First-principles data

Formula & Space group & Theory & Mean electron mass [m_e] \\
\hline
CaYO₂(O₂) & #8 & DFT (r2SCAN) & 3.30 \\
CdAsSe2Cl & C2/m & r²SCAN+rVV10 & 0.33 \\
SrNiF5 & P212121 & r²SCAN+U & 17.00 \\
MgFeAl₆Si₂O₁₂(BO₃)₂ & #26 & r²SCAN+U & 1.00 \\